DFT results

Crystal, Space group, Method, Volume [Å³/atom]
trigonal Ga3AlN2Sb2, P3m1, DFT-HSE06, 17.9